Task: estimate the r2SCAN+U result for Mn3(AsO4)2 (P21/c).
Answer: density ρ 4.29 g/cm3 and ΔE vs. competing phases 10 meV per atom

Q: What does DFT (r2SCAN) give for K2Ta3Cl9 (C2/m, No. 12)?
A: The density ρ is 4.29 g/cm3, the ΔE vs. competing phases is -33 meV per atom and the E_coh is 4.41 eV atom⁻¹.

Task: estimate the r2SCAN+rVV10 result for VTe (Pmmn, No. 59) (NM calculation).
Answer: density ρ 6.35 g/cm3, E_coh 3.99 eV atom⁻¹ and N(EF) 0.978 per eV per atom

Task: estimate the DFT (r2SCAN) result for Fe13Ge3 (Pm-3m, No. 221).
Answer: density ρ 8.14 g/cm3, ΔE vs. competing phases 31 meV per atom, E_coh 4.55 eV atom⁻¹ and N(EF) 0.65 per eV per atom

Measurements on FeSe2 (ferroselite, Pnnm) find a density of 7.2 g/cm³ (directly measured, natural mineral).
Q: What does DFT (r2SCAN) give for FeSe2 (Pbca, No. 61)?
A: The density ρ is 7.29 g/cm3, the ΔE vs. competing phases is 50 meV per atom and the E_coh is 3.52 eV atom⁻¹.

Q: What does DFT (r2SCAN) give for Al2SnO5 (Cmcm, No. 63)?
A: The density ρ is 4.79 g/cm3, the ΔE vs. competing phases is 98 meV per atom and the E_coh is 5.75 eV atom⁻¹.

Task: estimate the DFT (r2SCAN) result for Na2CN2 (C2/m, No. 12).
Answer: density ρ 2.24 g/cm3, ΔE vs. competing phases -161 meV per atom and E_coh 4.45 eV atom⁻¹

Q: What does DFT (r2SCAN) give for hexagonal FeGe?
A: The density ρ is 7.27 g/cm3, the E_coh is 4.26 eV atom⁻¹ and the N(EF) is 0.642 per eV per atom.

Q: What does DFT (r2SCAN) give for Ca4Bi2O (I4/mmm, No. 139)?
A: The density ρ is 5.33 g/cm3, the ΔE vs. competing phases is -59 meV per atom and the E_coh is 3.98 eV atom⁻¹.

Measurements on Mg2NF (I41/amd) find a density of 3.07 g/cm³ (tetragonal, X-ray density, powder X-ray diffraction).
Q: What does DFT (r2SCAN) give for Mg2NF (I41/amd)?
A: The density ρ is 3.10 g/cm3, the ΔE vs. competing phases is 4 meV per atom and the E_coh is 4.29 eV atom⁻¹.

As measured, CoAs2 (P21/c) has a density of 7.2 g/cm³ (monoclinic, 298 K).
Task: estimate the DFT (r2SCAN) result for monoclinic CoAs2.
Answer: density ρ 7.54 g/cm3, ΔE vs. competing phases -24 meV per atom and E_coh 3.77 eV atom⁻¹

In experiments on Ge3N4 (phase not stated), the density is 5.25 g/cm³ (300 K).
Task: estimate the DFT (r2SCAN) result for beta-Ge3N4.
Answer: density ρ 5.27 g/cm3, ΔE vs. competing phases -155 meV per atom and E_coh 4.56 eV atom⁻¹

Task: estimate the DFT (r2SCAN) result for TbIrIn5 (P4/mmm).
Answer: density ρ 9.58 g/cm3 and N(EF) 0.297 per eV per atom

Task: estimate the DFT (r2SCAN) result for LaV3O9 (P21/m).
Answer: density ρ 4.19 g/cm3, ΔE vs. competing phases 9 meV per atom and E_coh 6.17 eV atom⁻¹

Task: estimate the DFT (r2SCAN) result for G-phase Ta6Co16Ge7.
Answer: density ρ 11.61 g/cm3, ΔE vs. competing phases 94 meV per atom, E_coh 5.40 eV atom⁻¹ and N(EF) 0.54 per eV per atom

Task: estimate the DFT (r2SCAN) result for Mn3Al2Ge (Pmmm, No. 47).
Answer: density ρ 5.75 g/cm3, ΔE vs. competing phases 15 meV per atom, E_coh 3.71 eV atom⁻¹ and N(EF) 0.40 per eV per atom